Crystal  Symmetry  Method  Result
KInSbH  R3m  r2SCAN+rVV10  electron density-of-states effective mass 0.14 m_e; electron effective density of states (Nc) at 300 K 1.2e+18 per cm³; energy separation to the next conduction band 2.10 eV; effective hole mass 0.45 m_e; hole density-of-states effective mass 2.1 m_e; effective density of states for holes at T = 300 K 7.9e+19 per cm³
CsIn2NpCl6  R3  r2SCAN+rVV10  calculated smallest direct band-gap energy E_g,dir 1.93 eV; calculated E_g (with SOC) 1.85 eV
KHAs2O6  P2_1/c  DFT-r2SCAN  stiffness matrix element C44 40.9 GPa; stiffness matrix element C55 12.8 GPa; stiffness matrix element C66 24.8 GPa; stiffness matrix element C15 4.4 GPa; stiffness matrix element C25 -1.8 GPa; stiffness matrix element C35 -0.7 GPa
V2Mo8Al  C2/m  DFT-r2SCAN  avg. Bader vol. (V) 10.8 Å^3; avg. Bader vol. (Mo) 16.8 Å^3; avg. Bader vol. (Al) 9.7 Å^3